Computed values

amorphous InGaZnO4 of low density (5.53 g/cm³), O atom (bonded to 1 Ga and 3 Zn; 2.82 Å from the defect) at interstitial H (charge +1; as a hydroxyl; nearest metals Ga at 2.4 Å, Ga at 2.6 Å, Zn at 2.6 Å, Zn at 2.9 Å and Ga at 3.0 Å) by HSE06 on r2SCAN geometries (remark: such values missed their lab check; a learned potential made the glass) => ¹⁷O quadrupole coupling C_Q (eQV_zz/h) -2.90 MHz